Simulation summary

When CrNdO<sub>3</sub> [Pnma] is calculated with DFT (PBE) (remark: 4f moments left out), the net magnetic moment is 0.00 μB per atom.
When Ga<sub>3</sub>NiLi<sub>2</sub> [P-3m1] is calculated with DFT (r2SCAN), the net magnetic moment is 0.00 μB per atom.
We ran r2SCAN+rVV10 on LaSbAs [C2/m] and found that its net magnetic moment is 0.00 μB per atom.
When RbAs<sub>4</sub>O<sub>6</sub>I [P6/mmm] is calculated with r2SCAN+rVV10, the net magnetic moment is 0.00 μB per atom.
We ran r2SCANh on ZnBe2O3 [Cmc21] and found that its net magnetic moment is 0.00 μB per atom.
When RaInAlTe4 [I-4] is calculated with HSE06+D3, the net magnetic moment is 0.00 μB per atom.
When FeCoO<sub>3</sub> [R3c] is calculated with PBE+U, the net magnetic moment is 0.00 μB per atom.
When EuBrF [Pnma] is calculated with DFT (r2SCAN) (remark: the magnetic order is undecided), the net magnetic moment is 2.33 μB per atom.
When ordered Na<sub>0.4</sub>Li<sub>0.6</sub>BO<sub>2</sub> [I-4] is calculated with DFT (r2SCAN), the net magnetic moment is 0.00 μB per atom.
When IrEuGe [Pnma] is calculated with DFT (PBE), the net magnetic moment is 0.00 μB per atom.
We ran r2SCAN+rVV10 on Na<sub>2</sub>Sr(OH)<sub>2</sub>S·6H<sub>2</sub>O [Cm] and found that its net magnetic moment is 0.00 μB per atom.
When ScKO<sub>2</sub> [R-3m] is calculated with DFT (PBE), the net magnetic moment is 0.00 μB per atom.
We ran r2SCANh on LiNaGeF<sub>6</sub> [P-31c] and found that its net magnetic moment is 0.00 μB per atom.
We ran DFT (r2SCAN) on V<sub>2</sub>H [I4<sub>1</sub>/amd] and found that its net magnetic moment is 0.00 μB per atom.
We ran DFT (r2SCAN) on Al<sub>2</sub>Cs<sub>5</sub>F<sub>11</sub> [P4/mmm] and found that its net magnetic moment is 0.00 μB per atom.
We ran r2SCAN+U on VCrNaF<sub>6</sub> [P312] and found that its net magnetic moment is 0.00 μB per atom.